First-principles data

Au3Cu in P63/mmc was studied in WC, where its calculated electronic band gap equals 0.0 eV. In the lab, Au3Cu (ordered L1_2, Pm-3m) shows a band gap of 0 eV (metallic, no gap).

BNH2 in P43212 (2 GPa) was studied in r2SCAN+D4, where its calculated electronic band gap equals 5.1 eV.

Within GW (G₀W₀@HSE06), B2SbAs in P3m1 is found to have a calculated electronic band gap of 1.2 eV.

Within optB86b-vdW, Sr2HgPBi in P21/m is found to have a calculated electronic band gap of 0.0 eV.

Within PBEsol, Co4NiPt4Cu in Cm (4.5 GPa) is found to have an a-axis lattice constant of 15.76 angstrom, a b lattice parameter of 2.638 angstrom, a c lattice constant of 6.161 angstrom, a volumetric mass density of 15.24 g/cm^3, a mean nearest-neighbour distance of 2.472 angstrom and a shortest center-to-vertex distance in the Ni coordination polyhedron of 2.513 angstrom.

CuSn4 in P3121 was studied in optB88-vdW (remark: doubtful: it includes the strain energy of another functional's geometry), where its formation energy per atom equals 0.1 eV atom⁻¹.

Within CAM-B3LYP+SOC, C16H4I4N4 in P-1 is found to have a calculated electronic band gap of 4.5 eV.

Cd4OS3 in Pmn21 was studied in r2SCAN, where its electron effective mass m* equals 0.14 mₑ.

Ba6SnO8 in Fm-3m was studied in WC, where its isotropic Poisson ratio (VRH) equals 0.285, its longitudinal acoustic velocity (polycrystalline average) equals 4.820 km s⁻¹, its transverse elastic wave velocity in the polycrystal equals 2.644 km s⁻¹ and its θD from the mean sound velocity equals 319.9 K.

Nb5Cu3 in P4/mmm was studied in AM05, where its DOS near EF (about ±0.2 eV) equals 0.867 states/eV per atom.

Pt2Co7Ni in P3m1 (20 GPa) was studied in PBEsol+DMFT, where its largest screened d-shell local moment in the paramagnetic phase equals 0.871 Bohr magnetons, its max. d-shell μ_inst equals 1.639 Bohr magnetons and its QP mass enhancement equals 2.120.

ordered Hg0.25Zn0.75S in Amm2 (chemically ordered, Imm2) was studied in PET-OMAD-S (machine-learned potential), where its formation energy per atom equals -0.6 eV atom⁻¹.